Simulation summary

According to r2SCAN ΔSCF on r2SCAN+rVV10 geometries, an F atom (in F5Mo; bonded to Mo, and to Al of the surface; one of 3 alike) of the adsorbed product of the step MoF6 → MoF5* + F* on bare (0001) surface of α-Al2O3 (coverage 0.73 per nm²) (remark: not checked against measurements; the product may have lower forms) has a F 1s initial-state shift vs. Mo-bound F in MoF6(g) of -1.63 eV.